According to r2SCAN+rVV10, P4/mmm MnPt(110) on R-3m RbDyS2(0001) has a smallest cross-interface atomic separation of 3.78 Å and an interface dipole Δ of 2.78 eV.
At the r2SCAN+rVV10 level, a film of Al(111) on scheelite-type PbWO4(101) shows a vertical distance across the interface of 2.36 Å.
According to r2SCAN+rVV10 with HSE06 band edges, a HgCdTe2(001) [zincblende (100)]/Mg2Ge(110) heterostructure has a hole barrier from HgCdTe2 into Mg2Ge of -0.83 eV and an electron barrier from Mg2Ge into HgCdTe2 of -0.82 eV.
According to r2SCAN+rVV10 with HSE06 band edges, a RuAl2(001)/SrMg2Sb2(0001) heterostructure has a hole barrier from RuAl2 into SrMg2Sb2 of 1.27 eV and an electron barrier from SrMg2Sb2 into RuAl2 of 0.57 eV.
At the r2SCAN+rVV10 level, Nb3Sn(100) covered by ZrSiS(001) shows an ideal work of separation (W_sep) of 1.47 J/m2, a smallest cross-interface atomic separation of 2.31 Å and a V_CPD of 1.14 eV.
According to HSE06 + SOC, the junction between Ge0.5Si0.5 and Ge0.9375Si0.0625 on Ge0.5Si0.5(001) has an electron barrier from Ge0.5Si0.5 into Ge0.9375Si0.0625 of 0.233 eV, a hole barrier from Ge0.5Si0.5 into Ge0.9375Si0.0625 of -0.460 eV, a calculated energy gap of Ge0.5Si0.5 of 0.968 eV and a calculated energy gap of Ge0.9375Si0.0625 of 0.741 eV.
According to r2SCAN+rVV10, cubic ZnS(100) covered by Bi2TeO6(010) has an ideal work of separation (W_sep) of 1.64 J/m2, a smallest cross-interface atomic separation of 2.00 Å and an interface dipole Δ of -1.64 eV.
At the r2SCAN+rVV10 level, WN(10-12) covered by PbZrO3(001) (distorted by relaxation) (remark: this method missed its lab check) shows a bulk static dielectric constant of the film material along the film normal of 89.1 and a bulk-crystal electronic permittivity of the film material in the film's out-of-plane direction of 5.72.
According to r²SCAN, the interface between Ge and the Si(110) substrate has a hole barrier from Ge into Si of 0.85 eV and an electron barrier from Si into Ge of 0.02 eV.
At the r2SCAN+rVV10 level, Cmc21 Si2N2O(110) on F-43m AlP(110) shows an ideal work of separation (W_sep) of 1.35 J/m2, a smallest cross-interface atomic separation of 1.84 Å and an interface dipole Δ of 0.35 eV.
At the r2SCAN+rVV10 with HSE06 band edges level, Aea2 Si2CN4(100) on I4/mmm Sr4As2O(001) shows a hole barrier from Si2CN4 into Sr4As2O of -3.40 eV and an electron barrier from Sr4As2O into Si2CN4 of 0.62 eV.
At the r2SCAN+rVV10 with HSE06 band edges level, a film of In(101) on scheelite-type PbWO4(101) shows an n-type Schottky barrier of 1.45 eV.
At the r2SCAN with HSE06 band edges level, PtSn2 on a F-terminated diamond(111) substrate (remark: this method failed its lab check) shows an n-type Schottky barrier of 0.79 eV and a p-type Schottky barrier of 4.51 eV.
According to r2SCAN with hybrid band edges, the P0.7Y0.3O1.6N0.4–GaN interface (remark: a learned potential made the glass) has a hole barrier from GaN into P0.7Y0.3O1.6N0.4 of 0.78 eV.
At the r2SCAN+rVV10 level, ferroelectric orthorhombic ZrO2(100) covered by Ti5Se4(100) (remark: this method failed a lab check: work of separation) shows an ideal work of separation (W_sep) of 1.00 J/m2.
At the r2SCAN+rVV10 with HSE06 band edges level, P63/mcm Hf5Si3(10-10) on P63mc GaN(11-20) (remark: this method failed a lab check: a barrier's change between two metals on one substrate) shows an n-type Schottky barrier of 1.02 eV and a p-type Schottky barrier of 2.18 eV.
At the r2SCAN+rVV10 with HSE06 band edges level, Cu(001) on ZnO(11−20) (wurtzite structure) shows an n-type Schottky barrier of 0.21 eV. When Cu on ZnO is measured, the Schottky barrier for electrons is 0.45 eV (300 K).
At the r2SCAN+rVV10 with HSE06 band edges level, P-4m2 InGaP2(112) [zincblende (110)] on R-3m KPrS2(10-14) (remark: 4f levels left out) shows a hole barrier from InGaP2 into KPrS2 of 1.15 eV and an electron barrier from KPrS2 into InGaP2 of -0.14 eV.
At the r2SCAN+rVV10 level, SnSe on MoSi2N4 shows a binding energy E_b of 19.00 meV/Å^2, a d_interlayer of 3.397 Å and an interface dipole Δ of 0.211 eV.
According to r2SCAN+rVV10 with HSE06 band edges, a HfNI/HfSSe heterobilayer has an electron barrier from HfSSe into HfNI of 0.912 eV.
According to r2SCAN+rVV10, ZnO(10-10) covered by HfB12(100) has a smallest cross-interface atomic separation of 1.48 Å and an interface dipole Δ of -0.20 eV.
At the r2SCAN+rVV10 level, Fm-3m Rh(110) on F-43m HoAuSn(110) shows a smallest cross-interface atomic separation of 2.62 Å and an interface dipole Δ of 0.46 eV.
At the r²SCAN level, CoSi2 on an InGaAs2(001) substrate shows an interfacial energy γ of 1.83 J/m2.
At the r2SCAN with HSE06 band edges level, ScSi on an AlGaSb2(110) substrate (remark: this method failed a lab check: a barrier's change between two contacts on one III–V crystal; this method failed a lab check: a barrier's change between two nitrides or other such compounds on Si or Ge) shows an n-type Schottky barrier of 0.19 eV and a p-type Schottky barrier of 0.66 eV.